With PBE+D3, we obtain for a (11-20) slab of BaGeF6 (barium fluorogermanate) (R-3m) (11.2 Å thick) an ionization energy of 8.96 eV.
Calculations on the Li2VAlO4(100) surface (Pmmn) (6.0 Å thick) with r2SCAN+D3(BJ) yield a largest spin moment on one atom of 1.441 μB.